Task: estimate the r2SCAN+rVV10 result for C2Cl4N3P (Cmcm, orthorhombic) (-1% uniaxial deformation along [001]).
Answer: me* 3.78 m_0

Task: estimate the HSE06+D3(BJ) result for C12H12CrO6 (R3, rhombohedral) (at p = 1.5 GPa) (remark: doubtful: the result may have an error that comes from the set-up or the analysis).
Answer: me* 3.47 m_0